Simulation summary

[DFT (PBE)] Co3ZnF8 in P2/m: shortest F nearest-neighbour distance = 2.024 Å, distance from fluorine to the furthest atom in its first coordination sphere = 2.087 Å
[DFT (PBEsol)] Cs2CuF6 in #225, (001) biaxial strain, ε = -1.5% (remark: doubtful): shortest F nearest-neighbour distance = 1.819 Å, distance from fluorine to the furthest atom in its first coordination sphere = 1.880 Å, relative change in the (001) interplanar spacing = 2.377 %
[DFT (PBE)] CoF4Li in #14 (remark: not the ground state): shortest F nearest-neighbour distance = 1.840 Å, distance from fluorine to the furthest atom in its first coordination sphere = 2.021 Å
[DFT (PBEsol)] MnNi3F8 in P2/m: shortest F nearest-neighbour distance = 1.982 Å, distance from fluorine to the furthest atom in its first coordination sphere = 2.071 Å
[DFT (PBE)] KCrF3 in C2/m: shortest F nearest-neighbour distance = 1.987 Å, distance from fluorine to the furthest atom in its first coordination sphere = 2.032 Å
[PBE+D3(BJ)] AgCuF4 in #14: shortest F nearest-neighbour distance = 1.861 Å
[DFT (PBEsol)] F5Li2Mn in #15 (remark: not the ground state): shortest F nearest-neighbour distance = 1.844 Å, distance from fluorine to the furthest atom in its first coordination sphere = 2.291 Å